{"formula": "tetragonal PtIr3", "sg": "P4/mmm, No. 123", "xc": "BEEF-vdW", "average volume per atom [Å^3/atom]": 15.0}
{"formula": "orthorhombic Ir6Hf3MnMg2", "sg": "Immm, No. 71", "xc": "r²SCAN", "remark": "without LO-TO splitting", "highest optical phonon frequency at Γ [cm-1]": 322}
{"formula": "orthorhombic HgAg2SiTe4", "sg": "Pmn2_1, No. 31", "xc": "LDA", "remark": "doubtful: it includes the strain energy of another functional's geometry", "ΔHf [eV atom⁻¹]": -0.05}
{"formula": "orthorhombic ScAt3", "sg": "Cmcm, No. 63", "xc": "PET-MAD-S 1.6+D3(BJ) (machine-learned potential)", "remark": "doubtful: it relaxed to a cell whose proportions differ from the given one's by over 8%", "isotropic shear modulus μ (Hill approximation) [GPa]": 11.72, "Young's modulus E in the Hill approximation [GPa]": 29.86, "ν_VRH": 0.274}
{"formula": "tetragonal RuScLa", "sg": "P4/nmm, No. 129", "xc": "PBEsol", "average volume per atom [Å^3/atom]": 22.5}
{"formula": "cubic barium aluminum niobate", "sg": "Fm-3m, No. 225", "xc": "Hartree-Fock", "isotropic shear modulus μ (Hill approximation) [GPa]": 96.63, "Young's modulus E in the Hill approximation [GPa]": 246.8, "ν_VRH": 0.277, "longitudinal wave velocity of the polycrystalline aggregate [km/s]": 7.020, "polycrystalline transverse sound velocity [km/s]": 3.899}
{"formula": "rhombohedral CoRu3La2", "sg": "R-3m, No. 166", "xc": "PBEsol", "DOS near EF (about ±0.2 eV) [states/eV per atom]": 1.176, "DOS spin polarization near EF [%]": -37.81, "isotropic shear modulus μ (Hill approximation) [GPa]": 15.85, "Young's modulus E in the Hill approximation [GPa]": 45.94, "elastic stiffness constant C11 [GPa]": 179.2, "elastic stiffness constant C12 [GPa]": 158.9}
{"formula": "CdPb2Se3", "sg": "P-3m1", "xc": "PBEsol", "mh* (harmonic average over directions) [m0]": 0.306, "isotropic shear modulus μ (Hill approximation) [GPa]": 23.62, "Young's modulus E in the Hill approximation [GPa]": 62.56, "elastic stiffness constant C11 [GPa]": 88.00, "elastic stiffness constant C12 [GPa]": 43.87}
{"formula": "monoclinic Li3NaB2F10", "sg": "C2/m, No. 12", "case": "biaxially strained by +0.5% in the (001) plane", "xc": "HSE06", "perpendicular strain ε⊥ along the (001) normal [%]": -0.370}
{"formula": "monoclinic Tl2YScTe3S", "sg": "Pm, No. 6", "xc": "r²SCAN", "lowest optical-branch frequency at the BZ center (negative for an imaginary mode) [cm-1]": 26.88}
{"formula": "orthorhombic magnesium metastannate", "sg": "Cmcm, No. 63", "xc": "HSE06", "calculated E_gap [eV]": 3.72, "measured": "MgSnO3 (phase not stated): optical gap 3.38 eV (film, direct allowed, spray-deposited from 1:1 Mg:Sn solution, annealed at 500 C, Tauc plot)"}
{"formula": "Ca2BiSb2", "sg": "Immm", "case": "-2.4% biaxial strain in the (100) plane", "xc": "HSE06", "remark": "without LO-TO splitting", "highest optical phonon frequency at Γ [cm-1]": 195}
{"formula": "tetragonal GaPt2Mg", "sg": "I4/mmm, No. 139", "xc": "r²SCAN", "ΔHf [eV atom⁻¹]": -0.80}
{"formula": "rhombohedral RhKSe2", "sg": "R3m, No. 160", "xc": "PBEsol", "remark": "without LO-TO splitting", "highest optical phonon frequency at Γ [cm-1]": 237}
{"formula": "monoclinic Ba2N2F", "sg": "C2/c, No. 15", "case": "biaxially strained by +1% in the (001) plane", "xc": "r²SCAN", "average volume per atom [Å^3/atom]": 20.1}
{"formula": "Ca2Sc3GaTe8", "sg": "Pm", "xc": "PBEsol", "lowest optical-branch frequency at the BZ center (negative for an imaginary mode) [cm-1]": -33.75}